compacted amorphous SiO2, reaction Si-O + H2O → Si-OH + H-O of one molecule with one Si-O bond, at a typical Si–O–Si linkage of 131°, breaking bond 1.63 Å, target Si bonded to 4 O, leaving O to 2 Si / PBE0-D3(BJ) on r2SCAN+rVV10 geometries (remark: not checked against measurements; the glass is a bond-switching model; other bonds change too) / reactant complex energy with respect to the isolated molecule and the empty glass -0.06 eV
amorphous InGaZnO4 quenched at 3 K/ps, O atom (bonded to 1 In, 1 Ga and 1 Zn; 3.44 Å from the defect) at interstitial H (charge -1; as a hydroxyl; nearest metals Ga at 2.4 Å, In at 2.5 Å, In at 2.8 Å, In at 3.2 Å and Zn at 3.3 Å) / DFT (r2SCAN) (remark: such values missed their lab check; a learned potential made the glass; it may ionize in a larger cell; metals trap two of the electrons, and in HSE06 such forms are almost never as stable as charge +1; includes a lasting rearrangement of the glass; the sign means little, as η is near 1) / ¹⁷O quadrupolar coupling constant C_Q 4.79 MHz / quadrupolar asymmetry 0.94
monoclinic HfO2, manganese replacing hafnium, charge +1, spin 2, about C1 symmetry, nucleus: O with 3 Hf at 2.14 to 2.19 Å, 2.87 Å from the atom with the most spin / hybrid DFT (HSE06) (remark: the ground state is unsure) / smallest-magnitude principal value of the ¹⁷O hyperfine tensor 16.9 MHz / intermediate-magnitude principal value of the ¹⁷O hyperfine tensor 17.0 MHz / ¹⁷O principal hyperfine coupling constant (largest in magnitude) -72.1 MHz / core spin-polarisation contribution to A_iso(¹⁷O) 25.1 MHz